DFT results

Formula & System & Functional & Remark & Result \\
\hline
bare Ir(111) surface & band of the antisymmetric C-H stretch of CH2 bonded to C and Ir (one mode per cell) at the reacting site before the step Et* + H* → C2H6 (earlier: C2H6 dissociates at a bond to H), 1.0 nm² per periodic cell & r²SCAN+rVV10 & not checked against measurements & infrared intensity I_⊥ (per cell, field perpendicular to the surface plane) 0.1 km/mol \\
alpha-cristobalite SiO2 (101) surface carrying 4.9 × 10¹⁴ single silanols/cm² & band of the antisymmetric C-H stretch of CH3 bonded to Si (6 modes per cell) at the reacting site before the step O-SiMe3* + SiCl4 → O-SiCl3* + SiMe3Cl (earlier: SiMe3(NMe2) binds at O-H and loses NMe2 as HNMe2), 1.6 nm² per periodic cell & r²SCAN+rVV10 & not checked against measurements & infrared intensity I_⊥ (per cell, field perpendicular to the surface plane) 17 km/mol \\
(NH2 + H)/Si(100)-(2×1) with one pair on every dimer and all pairs oriented alike along the row & band of the wag of NH2 bonded to Si (2 modes per cell) at the reacting site after the step N-H* + HfCl4 → N-HfCl3* + HCl, 1.2 nm² per periodic cell & r²SCAN+rVV10 & not checked against measurements; the product may have lower forms & infrared intensity I_⊥ (per cell, field perpendicular to the surface plane) 40 km/mol \\
hydroxylated m-HfO2(-111) with 2.3 terminal and 2.3 bridging OH groups per nm² & band of the skeletal bend at Mo bonded to Cl and four O (mixed with the skeletal bend at Hf bonded to seven O; one mode per cell) at the reacting site before the step O-H* + O-MoO2Cl* → (O)2MoO2* + HCl (earlier: MoO2Cl2 binds at O-H and loses Cl as HCl), 1.3 nm² per periodic cell & rev-vdW-DF2 & not checked against measurements; other bonds also changed, which the equation doesn't show; less sure, as it couples to atoms that were held & infrared intensity I_⊥ (per cell, field perpendicular to the surface plane) 0.2 km/mol \\
β-Si3N4(0001) with NH2 and NH coverages of 6.0 and 6.0 nm⁻² & band of the Si-H stretch of SiH bonded to two Cl and N (one mode per cell) at the reacting site after the step N-H* + SiHCl3 → N-SiHCl2* + HCl, 1.5 nm² per periodic cell & r²SCAN+rVV10 & not checked against measurements; the product may have lower forms & infrared intensity I_⊥ (per cell, field perpendicular to the surface plane) 0.5 km/mol \\
bare Mo(110) surface & band of the in-plane vibration of H bonded to three Mo (mixed with the up-and-down vibration of H bonded to three Mo; 2 modes per cell) at the reacting site after the step OH* → O* + H* (earlier: OH is adsorbed alone), 1.1 nm² per periodic cell & rev-vdW-DF2 & not checked against measurements; the product may have lower forms & infrared intensity I_⊥ (per cell, field perpendicular to the surface plane) 0.3 km/mol \\
hydroxylated hexagonal La2O3(0001), with 10.0 OH per nm² & band of the antisymmetric La-O stretch of O bonded to three La and Mo (mixed with the bend of OH bonded to three La; skeletal bend at Mo bonded to Cl and four O; one mode per cell) at the reacting site after the step O-H* + MoO2Cl2 → O-MoO2Cl* + HCl, 1.2 nm² cell & PBEsol & not checked against measurements; one of several forms of this termination; the product may have lower forms; less sure, as it couples to atoms that were held & infrared intensity I_⊥ (per cell, field perpendicular to the surface plane) 0.0 km/mol \\
amorphous InGaZnO4 surface with 6.9 OH groups per nm² & band of the antisymmetric Zn-O stretch of O bonded to Al and two Zn (one mode per cell) at the reacting site after the step O-AlCl2* + H2O → O-AlCl(OH)* + HCl (earlier: AlCl3 monomer binds at O-H and loses Cl as HCl), 1.2 nm² per periodic cell & PBEsol & not checked against measurements; one small patch, and a learned potential made the glass; the product may have lower forms; rough, from few k-points & infrared intensity per cell, sum of the two in-plane polarizations 170 km/mol \\
uncovered AlN(10-10) & band of the antisymmetric deformation of CH3 bonded to N (mixed with the umbrella of CH3 bonded to N; 17 modes per cell) at the reacting site after the step Hf(NMe2)4 → Hf(NMe2)3* + NMe2*, 0.9 nm² per periodic cell & rev-vdW-DF2 & not checked against measurements; the product may have lower forms & infrared intensity I_⊥ (per cell, field perpendicular to the surface plane) 20 km/mol \\
bare Rh(111) surface & band of the in-plane vibration of H bonded to three Rh (one mode per cell) at the reacting site before the step C5H5* + H* → CpH (earlier: CpH dissociates at a bond to H), 1.0 nm² per periodic cell & rev-vdW-DF2 & not checked against measurements & infrared intensity I_⊥ (per cell, field perpendicular to the surface plane) 0.0 km/mol \\
hydroxyl-terminated α-Al2O3(0001) (15.3 μ-OH/nm²) & band of the symmetric C-H stretch of CH3 bonded to C (mixed with the antisymmetric C-H stretch of CH2 bonded to two C; one mode per cell) at the reacting site after the step O-H* + Ru(EtCp)2 → O-Ru(EtCp)* + EtCpH, 1.4 nm² per periodic cell & r²SCAN+rVV10 & not checked against measurements; the product may have lower forms & infrared intensity I_⊥ (per cell, field perpendicular to the surface plane) 6.5 km/mol \\
2×1 reconstruction of clean Si0.75Ge0.25(001) & band of the bend of SiH bonded to Ge and two Si (2 modes per cell) at the reacting site after the step GeH4(g) → GeH3* + H* (at the two atoms of one dimer (bare Si and bare Si)), 2.4 nm² per periodic cell & PBEsol & not checked against measurements; the product may have lower forms & infrared intensity I_⊥ (per cell, field perpendicular to the surface plane) 0.3 km/mol \\
bare monoclinic ZrO2(-111) & band of the symmetric C-H stretch of CH3 bonded to N (one mode per cell) at the reacting site after the step SiMe3(NMe2) → SiMe3* + NMe2*, 1.3 nm² cell & r²SCAN+rVV10 & not checked against measurements; the product may have lower forms & infrared intensity I_⊥ (per cell, field perpendicular to the surface plane) 14 km/mol \\
bare Ru(0001) surface & band of the rock of CH3 bonded to C (mixed with the wag of CH2 bonded to C and Zn; the 2nd highest in wavenumber of 4 such; one mode per cell) at the reacting site after the step ZnEt2 → ZnEt* + Et*, 1.0 nm² per periodic cell & rev-vdW-DF2 & not checked against measurements; the product may have lower forms & infrared intensity I_⊥ (per cell, field perpendicular to the surface plane) 44 km/mol \\
TiN(111), with a full layer of O in the places of the next N, and H on one O in three & band of the O-H stretch of hydrogen-bonded OH bonded to three Ti (the lower in wavenumber of 2 such; one mode per cell) at the reacting site after the step O-H* + MoO2Cl2 → O-MoO2Cl* + HCl, 0.9 nm² cell & r²SCAN+rVV10 & not checked against measurements; an idealized termination; the product may have lower forms & infrared intensity I_⊥ (per cell, field perpendicular to the surface plane) 8.2 km/mol \\